Relaxed structures from a DFT study of an adlayer of NH on Rh(100)

They can include metastable forms and reference structures, such as a clean host or a free molecule. Learned potentials proposed many of the starting structures, and made any amorphous part.

A slab (H8N8Rh80), relaxed in rev-vdW-DF2 with the first 48 atoms held:
96
Lattice="10.7803 0 0 0 10.7803 0 0 0 22.5" pbc="T T F"
Rh 0 0 6
Rh 2.695 0 6
Rh 5.39 0 6
Rh 8.085 0 6
Rh 0 2.695 6
Rh 2.695 2.695 6
Rh 5.39 2.695 6
Rh 8.085 2.695 6
Rh 0 5.39 6
Rh 2.695 5.39 6
Rh 5.39 5.39 6
Rh 8.085 5.39 6
Rh 0 8.085 6
Rh 2.695 8.085 6
Rh 5.39 8.085 6
Rh 8.085 8.085 6
Rh 1.347 1.347 7.906
Rh 4.043 1.347 7.906
Rh 6.738 1.347 7.906
Rh 9.433 1.347 7.906
Rh 1.347 4.043 7.906
Rh 4.043 4.043 7.906
Rh 6.738 4.043 7.906
Rh 9.433 4.043 7.906
Rh 1.347 6.738 7.906
Rh 4.043 6.738 7.906
Rh 6.738 6.738 7.906
Rh 9.433 6.738 7.906
Rh 1.347 9.433 7.906
Rh 4.043 9.433 7.906
Rh 6.738 9.433 7.906
Rh 9.433 9.433 7.906
Rh 0 0 9.811
Rh 2.695 0 9.811
Rh 5.39 0 9.811
Rh 8.085 0 9.811
Rh 0 2.695 9.811
Rh 2.695 2.695 9.811
Rh 5.39 2.695 9.811
Rh 8.085 2.695 9.811
Rh 0 5.39 9.811
Rh 2.695 5.39 9.811
Rh 5.39 5.39 9.811
Rh 8.085 5.39 9.811
Rh 0 8.085 9.811
Rh 2.695 8.085 9.811
Rh 5.39 8.085 9.811
Rh 8.085 8.085 9.811
Rh 1.347 1.347 11.724
Rh 4.043 1.348 11.709
Rh 6.738 1.347 11.724
Rh 9.433 1.347 11.709
Rh 1.348 4.043 11.709
Rh 4.043 4.043 11.724
Rh 6.738 4.043 11.709
Rh 9.433 4.043 11.724
Rh 1.348 6.738 11.724
Rh 4.043 6.738 11.709
Rh 6.738 6.738 11.724
Rh 9.433 6.737 11.709
Rh 1.347 9.433 11.709
Rh 4.043 9.433 11.724
Rh 6.738 9.433 11.709
Rh 9.433 9.433 11.724
Rh 0 0 13.646
Rh 2.695 0 13.648
Rh 5.39 0 13.646
Rh 8.085 0 13.648
Rh 0 2.695 13.646
Rh 2.695 2.695 13.647
Rh 5.39 2.696 13.647
Rh 8.085 2.695 13.646
Rh 0 5.39 13.646
Rh 2.695 5.39 13.647
Rh 5.391 5.391 13.645
Rh 8.086 5.39 13.648
Rh 0 8.085 13.647
Rh 2.695 8.085 13.646
Rh 5.39 8.086 13.647
Rh 8.085 8.085 13.646
N 1.348 1.347 14.631
N 6.738 1.347 14.631
N 4.043 4.043 14.631
N 9.432 4.043 14.631
N 1.348 6.738 14.631
N 6.738 6.738 14.631
N 4.043 9.433 14.631
N 9.433 9.433 14.631
H 1.349 1.347 15.661
H 6.739 1.347 15.661
H 4.043 4.043 15.661
H 9.433 4.043 15.661
H 1.348 6.738 15.661
H 6.738 6.738 15.661
H 4.044 9.433 15.661
H 9.433 9.433 15.661

A slab (H8N8Rh80), relaxed in rev-vdW-DF2 with the first 48 atoms held:
96
Lattice="10.7803 0 0 0 10.7803 0 0 0 22.5" pbc="T T F"
Rh 0 0 6
Rh 2.695 0 6
Rh 5.39 0 6
Rh 8.085 0 6
Rh 0 2.695 6
Rh 2.695 2.695 6
Rh 5.39 2.695 6
Rh 8.085 2.695 6
Rh 0 5.39 6
Rh 2.695 5.39 6
Rh 5.39 5.39 6
Rh 8.085 5.39 6
Rh 0 8.085 6
Rh 2.695 8.085 6
Rh 5.39 8.085 6
Rh 8.085 8.085 6
Rh 1.347 1.347 7.906
Rh 4.043 1.347 7.906
Rh 6.738 1.347 7.906
Rh 9.433 1.347 7.906
Rh 1.347 4.043 7.906
Rh 4.043 4.043 7.906
Rh 6.738 4.043 7.906
Rh 9.433 4.043 7.906
Rh 1.347 6.738 7.906
Rh 4.043 6.738 7.906
Rh 6.738 6.738 7.906
Rh 9.433 6.738 7.906
Rh 1.347 9.433 7.906
Rh 4.043 9.433 7.906
Rh 6.738 9.433 7.906
Rh 9.433 9.433 7.906
Rh 0 0 9.811
Rh 2.695 0 9.811
Rh 5.39 0 9.811
Rh 8.085 0 9.811
Rh 0 2.695 9.811
Rh 2.695 2.695 9.811
Rh 5.39 2.695 9.811
Rh 8.085 2.695 9.811
Rh 0 5.39 9.811
Rh 2.695 5.39 9.811
Rh 5.39 5.39 9.811
Rh 8.085 5.39 9.811
Rh 0 8.085 9.811
Rh 2.695 8.085 9.811
Rh 5.39 8.085 9.811
Rh 8.085 8.085 9.811
Rh 1.347 1.329 11.703
Rh 6.738 1.329 11.703
Rh 4.043 1.378 11.722
Rh 9.433 1.378 11.722
Rh 4.043 4.012 11.722
Rh 9.432 4.012 11.722
Rh 1.347 4.061 11.703
Rh 6.737 4.061 11.703
Rh 4.042 6.719 11.703
Rh 9.432 6.719 11.703
Rh 1.347 6.768 11.723
Rh 6.738 6.769 11.722
Rh 1.348 9.402 11.722
Rh 6.738 9.402 11.722
Rh 4.043 9.452 11.703
Rh 9.433 9.451 11.704
Rh 0.001 0.001 13.62
Rh 2.696 0 13.62
Rh 5.391 0.001 13.62
Rh 8.086 0 13.62
Rh 0 5.391 13.62
Rh 2.694 5.39 13.62
Rh 5.39 5.391 13.62
Rh 8.085 5.39 13.62
Rh 0.038 2.697 13.677
Rh 2.658 2.694 13.678
Rh 5.426 2.696 13.676
Rh 8.046 2.695 13.679
Rh 2.732 8.084 13.678
Rh 5.352 8.087 13.678
Rh 8.123 8.084 13.678
Rh 10.742 8.086 13.678
N 1.349 1.262 14.621
N 6.739 1.262 14.621
N 1.347 4.128 14.621
N 6.739 4.128 14.621
N 4.042 6.652 14.621
N 9.432 6.653 14.621
N 4.045 9.517 14.621
N 9.434 9.518 14.621
H 1.349 1.308 15.649
H 6.739 1.308 15.65
H 1.347 4.082 15.649
H 6.739 4.082 15.649
H 4.043 6.696 15.649
H 9.431 6.698 15.65
H 4.045 9.472 15.649
H 9.433 9.474 15.65

A slab (H10N10Rh80), relaxed in rev-vdW-DF2 with the first 48 atoms held:
100
Lattice="10.7803 0 0 0 10.7803 0 0 0 22.5" pbc="T T F"
Rh 0 0 6
Rh 2.695 0 6
Rh 5.39 0 6
Rh 8.085 0 6
Rh 0 2.695 6
Rh 2.695 2.695 6
Rh 5.39 2.695 6
Rh 8.085 2.695 6
Rh 0 5.39 6
Rh 2.695 5.39 6
Rh 5.39 5.39 6
Rh 8.085 5.39 6
Rh 0 8.085 6
Rh 2.695 8.085 6
Rh 5.39 8.085 6
Rh 8.085 8.085 6
Rh 1.347 1.347 7.906
Rh 4.043 1.347 7.906
Rh 6.738 1.347 7.906
Rh 9.433 1.347 7.906
Rh 1.347 4.043 7.906
Rh 4.043 4.043 7.906
Rh 6.738 4.043 7.906
Rh 9.433 4.043 7.906
Rh 1.347 6.738 7.906
Rh 4.043 6.738 7.906
Rh 6.738 6.738 7.906
Rh 9.433 6.738 7.906
Rh 1.347 9.433 7.906
Rh 4.043 9.433 7.906
Rh 6.738 9.433 7.906
Rh 9.433 9.433 7.906
Rh 0 0 9.811
Rh 2.695 0 9.811
Rh 5.39 0 9.811
Rh 8.085 0 9.811
Rh 0 2.695 9.811
Rh 2.695 2.695 9.811
Rh 5.39 2.695 9.811
Rh 8.085 2.695 9.811
Rh 0 5.39 9.811
Rh 2.695 5.39 9.811
Rh 5.39 5.39 9.811
Rh 8.085 5.39 9.811
Rh 0 8.085 9.811
Rh 2.695 8.085 9.811
Rh 5.39 8.085 9.811
Rh 8.085 8.085 9.811
Rh 1.353 1.346 11.683
Rh 6.733 1.349 11.684
Rh 1.347 4.042 11.693
Rh 4.043 4.048 11.683
Rh 6.737 4.043 11.709
Rh 9.431 4.037 11.683
Rh 1.343 6.739 11.683
Rh 6.743 6.737 11.684
Rh 1.347 9.432 11.709
Rh 4.041 9.428 11.684
Rh 6.737 9.433 11.692
Rh 9.433 9.438 11.684
Rh 4.043 1.348 11.759
Rh 9.433 1.347 11.759
Rh 4.043 6.738 11.759
Rh 9.433 6.737 11.759
Rh 2.531 0.192 13.722
Rh 7.89 0.182 13.727
Rh 0.197 2.511 13.728
Rh 5.554 2.504 13.722
Rh 2.878 2.891 13.728
Rh 8.278 2.859 13.722
Rh 5.198 5.227 13.722
Rh 10.597 5.193 13.729
Rh 2.498 5.573 13.728
Rh 7.921 5.581 13.723
Rh 0.163 7.892 13.722
Rh 5.585 7.903 13.727
Rh 2.886 8.248 13.723
Rh 8.268 8.28 13.727
Rh 5.207 10.585 13.727
Rh 10.589 10.615 13.722
N 1.348 4.042 14.647
N 6.737 9.433 14.646
N 0.996 0.985 14.806
N 7.09 1.709 14.805
N 4.404 3.691 14.806
N 9.071 4.394 14.806
N 6.385 6.377 14.805
N 1.699 7.099 14.806
N 9.793 9.08 14.805
N 3.682 9.784 14.805
H 1.348 4.042 15.678
H 6.737 9.433 15.677
H 1.051 1.051 15.832
H 7.037 1.642 15.831
H 4.339 3.746 15.832
H 9.137 4.34 15.833
H 6.439 6.444 15.831
H 1.645 7.033 15.832
H 9.727 9.134 15.831
H 3.748 9.731 15.831

A slab (H10N10Rh80), relaxed in rev-vdW-DF2 with the first 48 atoms held:
100
Lattice="10.7803 0 0 0 10.7803 0 0 0 22.5" pbc="T T F"
Rh 0 0 6
Rh 2.695 0 6
Rh 5.39 0 6
Rh 8.085 0 6
Rh 0 2.695 6
Rh 2.695 2.695 6
Rh 5.39 2.695 6
Rh 8.085 2.695 6
Rh 0 5.39 6
Rh 2.695 5.39 6
Rh 5.39 5.39 6
Rh 8.085 5.39 6
Rh 0 8.085 6
Rh 2.695 8.085 6
Rh 5.39 8.085 6
Rh 8.085 8.085 6
Rh 1.347 1.347 7.906
Rh 4.043 1.347 7.906
Rh 6.738 1.347 7.906
Rh 9.433 1.347 7.906
Rh 1.347 4.043 7.906
Rh 4.043 4.043 7.906
Rh 6.738 4.043 7.906
Rh 9.433 4.043 7.906
Rh 1.347 6.738 7.906
Rh 4.043 6.738 7.906
Rh 6.738 6.738 7.906
Rh 9.433 6.738 7.906
Rh 1.347 9.433 7.906
Rh 4.043 9.433 7.906
Rh 6.738 9.433 7.906
Rh 9.433 9.433 7.906
Rh 0 0 9.811
Rh 2.695 0 9.811
Rh 5.39 0 9.811
Rh 8.085 0 9.811
Rh 0 2.695 9.811
Rh 2.695 2.695 9.811
Rh 5.39 2.695 9.811
Rh 8.085 2.695 9.811
Rh 0 5.39 9.811
Rh 2.695 5.39 9.811
Rh 5.39 5.39 9.811
Rh 8.085 5.39 9.811
Rh 0 8.085 9.811
Rh 2.695 8.085 9.811
Rh 5.39 8.085 9.811
Rh 8.085 8.085 9.811
Rh 9.425 9.431 11.642
Rh 1.323 1.313 11.662
Rh 4.024 1.347 11.702
Rh 9.416 1.348 11.74
Rh 6.729 1.366 11.677
Rh 1.363 4.014 11.689
Rh 4.061 4.047 11.708
Rh 9.429 4.035 11.665
Rh 6.738 4.062 11.725
Rh 1.357 6.718 11.703
Rh 4.056 6.726 11.731
Rh 9.45 6.724 11.729
Rh 6.77 6.76 11.707
Rh 4.033 9.431 11.683
Rh 1.327 9.401 11.773
Rh 6.728 9.463 11.773
Rh 2.825 2.818 13.605
Rh 5.32 5.317 13.6
Rh 2.481 0.155 13.708
Rh 0.157 2.475 13.701
Rh 5.467 2.58 13.712
Rh 8.219 2.893 13.671
Rh 10.669 5.107 13.683
Rh 2.588 5.476 13.711
Rh 2.865 8.241 13.701
Rh 5.144 10.602 13.746
Rh 7.771 0.313 13.815
Rh 0.172 7.817 13.788
Rh 5.635 7.944 13.792
Rh 8.242 8.496 13.784
Rh 10.524 10.501 13.78
Rh 8.094 5.8 13.937
N 4.006 1.408 14.646
N 1.446 3.985 14.653
N 0.93 0.922 14.756
N 6.995 1.875 14.844
N 9.114 4.309 14.762
N 1.753 7.017 14.781
N 9.292 7.182 14.837
N 4.364 9.062 14.809
N 6.348 6.359 14.882
N 8.948 9.994 14.924
H 3.994 1.412 15.677
H 1.429 3.98 15.684
H 1.04 1.055 15.772
H 9.256 4.237 15.78
H 1.704 6.915 15.805
H 4.286 9.137 15.833
H 6.939 1.868 15.872
H 6.25 6.336 15.906
H 9.289 7.218 15.867
H 9.007 9.893 15.946

A slab (H10N10Rh80), relaxed in rev-vdW-DF2 with the first 48 atoms held:
100
Lattice="10.7803 0 0 0 10.7803 0 0 0 22.5" pbc="T T F"
Rh 0 0 6
Rh 2.695 0 6
Rh 5.39 0 6
Rh 8.085 0 6
Rh 0 2.695 6
Rh 2.695 2.695 6
Rh 5.39 2.695 6
Rh 8.085 2.695 6
Rh 0 5.39 6
Rh 2.695 5.39 6
Rh 5.39 5.39 6
Rh 8.085 5.39 6
Rh 0 8.085 6
Rh 2.695 8.085 6
Rh 5.39 8.085 6
Rh 8.085 8.085 6
Rh 1.347 1.347 7.906
Rh 4.043 1.347 7.906
Rh 6.738 1.347 7.906
Rh 9.433 1.347 7.906
Rh 1.347 4.043 7.906
Rh 4.043 4.043 7.906
Rh 6.738 4.043 7.906
Rh 9.433 4.043 7.906
Rh 1.347 6.738 7.906
Rh 4.043 6.738 7.906
Rh 6.738 6.738 7.906
Rh 9.433 6.738 7.906
Rh 1.347 9.433 7.906
Rh 4.043 9.433 7.906
Rh 6.738 9.433 7.906
Rh 9.433 9.433 7.906
Rh 0 0 9.811
Rh 2.695 0 9.811
Rh 5.39 0 9.811
Rh 8.085 0 9.811
Rh 0 2.695 9.811
Rh 2.695 2.695 9.811
Rh 5.39 2.695 9.811
Rh 8.085 2.695 9.811
Rh 0 5.39 9.811
Rh 2.695 5.39 9.811
Rh 5.39 5.39 9.811
Rh 8.085 5.39 9.811
Rh 0 8.085 9.811
Rh 2.695 8.085 9.811
Rh 5.39 8.085 9.811
Rh 8.085 8.085 9.811
Rh 1.37 1.324 11.726
Rh 9.463 1.349 11.718
Rh 4.041 1.373 11.717
Rh 6.751 1.361 11.695
Rh 1.318 4.045 11.707
Rh 9.41 4.011 11.699
Rh 4.033 4.059 11.699
Rh 6.74 4.073 11.714
Rh 1.351 6.732 11.668
Rh 4.022 6.738 11.723
Rh 9.43 6.71 11.71
Rh 6.727 6.757 11.736
Rh 1.351 9.403 11.72
Rh 6.766 9.428 11.723
Rh 9.45 9.428 11.692
Rh 4.074 9.457 11.722
Rh 8.027 0.107 13.637
Rh 5.473 2.641 13.632
Rh 8.121 2.717 13.636
Rh 5.386 10.773 13.64
Rh 2.678 0.083 13.678
Rh 0.181 2.505 13.742
Rh 2.822 2.878 13.735
Rh 5.209 5.331 13.691
Rh 2.458 5.539 13.733
Rh 0.167 7.871 13.71
Rh 5.489 8.061 13.69
Rh 2.845 8.221 13.666
Rh 8.269 8.25 13.743
Rh 10.72 10.585 13.695
Rh 10.487 5.11 13.837
Rh 7.921 5.62 13.842
N 1.169 0.983 14.745
N 6.73 1.352 14.685
N 1.316 4.03 14.692
N 9.447 6.804 14.701
N 4.113 9.508 14.692
N 4.337 3.812 14.758
N 8.944 4.112 14.78
N 6.315 6.553 14.806
N 1.707 7.1 14.793
N 9.184 9.767 14.774
H 6.729 1.347 15.716
H 1.364 3.99 15.721
H 9.441 6.822 15.732
H 4.103 9.503 15.722
H 1.207 1.037 15.774
H 4.308 3.821 15.788
H 9.004 4.071 15.807
H 6.308 6.597 15.836
H 1.62 7.023 15.817
H 9.199 9.742 15.804

A slab (H10N10Rh80), relaxed in rev-vdW-DF2 with the first 48 atoms held:
100
Lattice="10.7803 0 0 0 10.7803 0 0 0 22.5" pbc="T T F"
Rh 0 0 6
Rh 2.695 0 6
Rh 5.39 0 6
Rh 8.085 0 6
Rh 0 2.695 6
Rh 2.695 2.695 6
Rh 5.39 2.695 6
Rh 8.085 2.695 6
Rh 0 5.39 6
Rh 2.695 5.39 6
Rh 5.39 5.39 6
Rh 8.085 5.39 6
Rh 0 8.085 6
Rh 2.695 8.085 6
Rh 5.39 8.085 6
Rh 8.085 8.085 6
Rh 1.347 1.347 7.906
Rh 4.043 1.347 7.906
Rh 6.738 1.347 7.906
Rh 9.433 1.347 7.906
Rh 1.347 4.043 7.906
Rh 4.043 4.043 7.906
Rh 6.738 4.043 7.906
Rh 9.433 4.043 7.906
Rh 1.347 6.738 7.906
Rh 4.043 6.738 7.906
Rh 6.738 6.738 7.906
Rh 9.433 6.738 7.906
Rh 1.347 9.433 7.906
Rh 4.043 9.433 7.906
Rh 6.738 9.433 7.906
Rh 9.433 9.433 7.906
Rh 0 0 9.811
Rh 2.695 0 9.811
Rh 5.39 0 9.811
Rh 8.085 0 9.811
Rh 0 2.695 9.811
Rh 2.695 2.695 9.811
Rh 5.39 2.695 9.811
Rh 8.085 2.695 9.811
Rh 0 5.39 9.811
Rh 2.695 5.39 9.811
Rh 5.39 5.39 9.811
Rh 8.085 5.39 9.811
Rh 0 8.085 9.811
Rh 2.695 8.085 9.811
Rh 5.39 8.085 9.811
Rh 8.085 8.085 9.811
Rh 1.323 1.316 11.722
Rh 9.408 1.35 11.716
Rh 4.043 1.369 11.723
Rh 6.722 1.357 11.699
Rh 1.376 4.039 11.72
Rh 4.048 4.039 11.669
Rh 9.456 4.02 11.726
Rh 6.734 4.072 11.707
Rh 1.352 6.721 11.693
Rh 4.07 6.74 11.711
Rh 9.431 6.708 11.717
Rh 6.77 6.76 11.7
Rh 1.351 9.405 11.723
Rh 4.023 9.443 11.736
Rh 6.707 9.431 11.713
Rh 9.419 9.42 11.695
Rh 0.006 0.005 13.64
Rh 8.064 8.051 13.636
Rh 10.674 8.143 13.636
Rh 8.139 10.698 13.632
Rh 5.448 0.181 13.691
Rh 2.558 2.545 13.666
Rh 7.903 2.569 13.735
Rh 10.696 2.712 13.678
Rh 5.242 2.932 13.734
Rh 2.909 5.224 13.709
Rh 8.274 5.211 13.741
Rh 0.195 5.45 13.697
Rh 2.531 7.902 13.742
Rh 2.719 10.682 13.689
Rh 5.669 5.682 13.834
Rh 5.161 8.249 13.844
N 1.265 1.283 14.692
N 6.751 4.076 14.692
N 9.795 4.222 14.745
N 3.975 6.723 14.701
N 9.428 9.44 14.686
N 6.968 1.054 14.758
N 3.679 3.684 14.793
N 1.014 6.988 14.775
N 6.669 7.224 14.778
N 4.225 9.855 14.805
H 1.27 1.292 15.722
H 6.791 4.03 15.721
H 3.956 6.728 15.731
H 9.432 9.441 15.716
H 6.961 1.082 15.787
H 3.754 3.772 15.816
H 9.738 4.183 15.773
H 1.038 6.975 15.805
H 6.71 7.16 15.805
H 4.181 9.862 15.834

A slab (H12N12Rh80), relaxed in rev-vdW-DF2 with the first 48 atoms held:
104
Lattice="10.7803 0 0 0 10.7803 0 0 0 22.5" pbc="T T F"
Rh 0 0 6
Rh 2.695 0 6
Rh 5.39 0 6
Rh 8.085 0 6
Rh 0 2.695 6
Rh 2.695 2.695 6
Rh 5.39 2.695 6
Rh 8.085 2.695 6
Rh 0 5.39 6
Rh 2.695 5.39 6
Rh 5.39 5.39 6
Rh 8.085 5.39 6
Rh 0 8.085 6
Rh 2.695 8.085 6
Rh 5.39 8.085 6
Rh 8.085 8.085 6
Rh 1.347 1.347 7.906
Rh 4.043 1.347 7.906
Rh 6.738 1.347 7.906
Rh 9.433 1.347 7.906
Rh 1.347 4.043 7.906
Rh 4.043 4.043 7.906
Rh 6.738 4.043 7.906
Rh 9.433 4.043 7.906
Rh 1.347 6.738 7.906
Rh 4.043 6.738 7.906
Rh 6.738 6.738 7.906
Rh 9.433 6.738 7.906
Rh 1.347 9.433 7.906
Rh 4.043 9.433 7.906
Rh 6.738 9.433 7.906
Rh 9.433 9.433 7.906
Rh 0 0 9.811
Rh 2.695 0 9.811
Rh 5.39 0 9.811
Rh 8.085 0 9.811
Rh 0 2.695 9.811
Rh 2.695 2.695 9.811
Rh 5.39 2.695 9.811
Rh 8.085 2.695 9.811
Rh 0 5.39 9.811
Rh 2.695 5.39 9.811
Rh 5.39 5.39 9.811
Rh 8.085 5.39 9.811
Rh 0 8.085 9.811
Rh 2.695 8.085 9.811
Rh 5.39 8.085 9.811
Rh 8.085 8.085 9.811
Rh 1.347 4.042 11.648
Rh 1.355 1.346 11.684
Rh 4.063 1.361 11.731
Rh 6.73 1.368 11.691
Rh 6.738 4.042 11.73
Rh 9.422 4.025 11.659
Rh 4.053 4.061 11.659
Rh 1.34 6.738 11.683
Rh 6.745 6.715 11.691
Rh 9.412 6.726 11.733
Rh 1.348 9.432 11.713
Rh 4.024 9.435 11.656
Rh 9.452 9.431 11.656
Rh 9.406 1.336 11.767
Rh 4.069 6.75 11.767
Rh 6.738 9.431 11.791
Rh 2.83 2.938 13.639
Rh 10.646 5.144 13.64
Rh 2.721 8.25 13.635
Rh 10.757 10.614 13.634
Rh 2.609 0.229 13.739
Rh 0.163 2.536 13.693
Rh 8.236 2.888 13.682
Rh 5.243 5.198 13.681
Rh 2.534 5.546 13.69
Rh 0.09 7.856 13.742
Rh 8.375 8.633 13.89
Rh 5.106 10.233 13.889
Rh 7.656 0.344 13.955
Rh 5.401 2.241 13.967
Rh 8.077 5.845 13.969
Rh 5.822 7.741 13.957
N 1.348 4.042 14.636
N 4.365 3.739 14.734
N 9.112 4.346 14.738
N 1.046 1.036 14.759
N 1.655 7.045 14.758
N 4.249 8.636 14.797
N 9.229 10.232 14.797
N 4.189 0.892 14.89
N 9.291 7.192 14.892
N 6.74 9.432 14.888
N 7.107 1.968 15.012
N 6.37 6.117 15.013
H 4.206 3.812 15.749
H 1.348 4.044 15.668
H 1.046 1.107 15.787
H 9.27 4.275 15.754
H 1.653 6.971 15.786
H 4.168 8.696 15.822
H 9.309 10.177 15.822
H 4.098 0.931 15.917
H 9.383 7.152 15.919
H 6.739 9.433 15.917
H 7.165 2.032 16.04
H 6.312 6.051 16.041

A slab (H12N12Rh80), relaxed in rev-vdW-DF2 with the first 48 atoms held:
104
Lattice="10.7803 0 0 0 10.7803 0 0 0 22.5" pbc="T T F"
Rh 0 0 6
Rh 2.695 0 6
Rh 5.39 0 6
Rh 8.085 0 6
Rh 0 2.695 6
Rh 2.695 2.695 6
Rh 5.39 2.695 6
Rh 8.085 2.695 6
Rh 0 5.39 6
Rh 2.695 5.39 6
Rh 5.39 5.39 6
Rh 8.085 5.39 6
Rh 0 8.085 6
Rh 2.695 8.085 6
Rh 5.39 8.085 6
Rh 8.085 8.085 6
Rh 1.347 1.347 7.906
Rh 4.043 1.347 7.906
Rh 6.738 1.347 7.906
Rh 9.433 1.347 7.906
Rh 1.347 4.043 7.906
Rh 4.043 4.043 7.906
Rh 6.738 4.043 7.906
Rh 9.433 4.043 7.906
Rh 1.347 6.738 7.906
Rh 4.043 6.738 7.906
Rh 6.738 6.738 7.906
Rh 9.433 6.738 7.906
Rh 1.347 9.433 7.906
Rh 4.043 9.433 7.906
Rh 6.738 9.433 7.906
Rh 9.433 9.433 7.906
Rh 0 0 9.811
Rh 2.695 0 9.811
Rh 5.39 0 9.811
Rh 8.085 0 9.811
Rh 0 2.695 9.811
Rh 2.695 2.695 9.811
Rh 5.39 2.695 9.811
Rh 8.085 2.695 9.811
Rh 0 5.39 9.811
Rh 2.695 5.39 9.811
Rh 5.39 5.39 9.811
Rh 8.085 5.39 9.811
Rh 0 8.085 9.811
Rh 2.695 8.085 9.811
Rh 5.39 8.085 9.811
Rh 8.085 8.085 9.811
Rh 4.026 9.419 11.643
Rh 1.374 1.348 11.717
Rh 6.716 1.344 11.706
Rh 4.076 1.356 11.701
Rh 9.44 1.359 11.699
Rh 4.061 4.03 11.663
Rh 9.423 4.022 11.696
Rh 1.363 4.062 11.706
Rh 6.733 4.065 11.655
Rh 4.062 6.744 11.726
Rh 6.729 6.741 11.689
Rh 9.421 6.742 11.722
Rh 1.356 9.413 11.74
Rh 6.72 9.419 11.698
Rh 9.422 9.443 11.709
Rh 1.333 6.742 11.75
Rh 0.006 0.027 13.583
Rh 8.044 0.013 13.628
Rh 7.987 2.671 13.641
Rh 2.792 5.354 13.617
Rh 0.08 2.72 13.711
Rh 10.719 5.334 13.69
Rh 2.801 10.767 13.663
Rh 2.734 2.675 13.777
Rh 8.054 5.362 13.766
Rh 2.762 8.081 13.793
Rh 8.036 8.121 13.751
Rh 10.677 8.103 13.76
Rh 5.445 3.941 13.93
Rh 5.204 9.338 13.928
Rh 5.435 6.649 14.136
Rh 5.455 1.245 14.227
N 9.328 3.885 14.631
N 1.456 4.134 14.647
N 9.423 9.604 14.649
N 1.389 1.175 14.655
N 9.382 6.731 14.685
N 7.305 1.31 14.949
N 3.609 6.642 14.902
N 4.357 2.718 15.017
N 6.463 5.213 15.035
N 6.413 8.166 14.975
N 1.329 8.126 15.129
N 4.273 10.639 15.056
H 1.392 1.166 15.686
H 9.365 3.941 15.66
H 1.415 4.093 15.677
H 9.393 6.736 15.718
H 1.305 7.246 15.685
H 9.45 9.587 15.68
H 3.421 6.624 15.917
H 7.54 1.317 15.953
H 4.213 2.774 16.036
H 6.522 8.216 15.998
H 6.596 5.159 16.056
H 4.051 10.574 16.059

A slab (H12N12Rh80), relaxed in rev-vdW-DF2 with the first 48 atoms held:
104
Lattice="10.7803 0 0 0 10.7803 0 0 0 22.5" pbc="T T F"
Rh 0 0 6
Rh 2.695 0 6
Rh 5.39 0 6
Rh 8.085 0 6
Rh 0 2.695 6
Rh 2.695 2.695 6
Rh 5.39 2.695 6
Rh 8.085 2.695 6
Rh 0 5.39 6
Rh 2.695 5.39 6
Rh 5.39 5.39 6
Rh 8.085 5.39 6
Rh 0 8.085 6
Rh 2.695 8.085 6
Rh 5.39 8.085 6
Rh 8.085 8.085 6
Rh 1.347 1.347 7.906
Rh 4.043 1.347 7.906
Rh 6.738 1.347 7.906
Rh 9.433 1.347 7.906
Rh 1.347 4.043 7.906
Rh 4.043 4.043 7.906
Rh 6.738 4.043 7.906
Rh 9.433 4.043 7.906
Rh 1.347 6.738 7.906
Rh 4.043 6.738 7.906
Rh 6.738 6.738 7.906
Rh 9.433 6.738 7.906
Rh 1.347 9.433 7.906
Rh 4.043 9.433 7.906
Rh 6.738 9.433 7.906
Rh 9.433 9.433 7.906
Rh 0 0 9.811
Rh 2.695 0 9.811
Rh 5.39 0 9.811
Rh 8.085 0 9.811
Rh 0 2.695 9.811
Rh 2.695 2.695 9.811
Rh 5.39 2.695 9.811
Rh 8.085 2.695 9.811
Rh 0 5.39 9.811
Rh 2.695 5.39 9.811
Rh 5.39 5.39 9.811
Rh 8.085 5.39 9.811
Rh 0 8.085 9.811
Rh 2.695 8.085 9.811
Rh 5.39 8.085 9.811
Rh 8.085 8.085 9.811
Rh 1.34 4.059 11.641
Rh 6.743 1.333 11.668
Rh 9.446 1.342 11.704
Rh 1.374 1.362 11.701
Rh 4.061 1.364 11.747
Rh 6.746 4.018 11.716
Rh 9.444 4.03 11.656
Rh 4.049 4.077 11.672
Rh 6.719 6.707 11.707
Rh 9.377 6.714 11.701
Rh 1.305 6.754 11.671
Rh 6.765 9.403 11.679
Rh 9.424 9.429 11.718
Rh 1.334 9.46 11.717
Rh 4.013 6.766 11.756
Rh 4.054 9.432 11.764
Rh 2.783 2.938 13.626
Rh 5.306 5.264 13.643
Rh 2.56 5.522 13.637
Rh 10.61 7.953 13.643
Rh 0.07 2.621 13.652
Rh 10.67 5.293 13.686
Rh 2.611 8.179 13.694
Rh 5.572 10.627 13.651
Rh 5.423 7.942 13.785
Rh 2.709 0.331 13.862
Rh 8.068 0.997 13.929
Rh 5.434 2.474 13.936
Rh 8.2 3.566 13.91
Rh 0.044 10.576 13.86
Rh 7.953 6.316 14.121
Rh 8.062 9.113 14.115
N 1.272 4.038 14.593
N 1.347 6.851 14.618
N 1.055 1.259 14.736
N 4.258 3.892 14.715
N 4.427 0.916 14.849
N 1.756 9.612 14.772
N 7.141 2.351 15.049
N 9.111 4.943 14.951
N 6.141 6.475 14.96
N 9.106 7.707 14.971
N 6.255 9.314 14.955
N 9.136 10.537 15.023
H 1.303 4.037 15.624
H 1.327 6.807 15.647
H 4.125 3.955 15.735
H 1.077 1.336 15.764
H 1.676 9.536 15.796
H 4.502 0.843 15.877
H 9.268 4.889 15.968
H 5.994 6.501 15.979
H 9.32 7.69 15.979
H 6.09 9.408 15.968
H 7.139 2.312 16.079
H 9.172 10.555 16.055
